DFT results

According to ωB97X-D3(BJ), gaseous ZrF2(OH) (name: difluoro(hydroxo)zirconium) has a centre-to-ligand Zr–F distance of 1.923 Å, a Zr–O distance of 1.916 Å, a ∠F–Zr–F of 120 degrees and a ∠F–Zr–O of 120 degrees. According to ωB97X-D3(BJ), gaseous ZrF(OH)2 (name: fluorodihydroxozirconium) has a Zr–F distance of 1.932 Å, a centre-to-ligand Zr–O distance of 1.927 Å, a ∠F–Zr–O of 119 degrees and a ∠O–Zr–O of 122 degrees. At the ωB97X-D3(BJ) level, gaseous ZrFCl (name: chlorofluorozirconium) shows a Zr–F distance of 1.914 Å, a Zr–Cl distance of 2.359 Å and a ∠Cl–Zr–F of 136 degrees.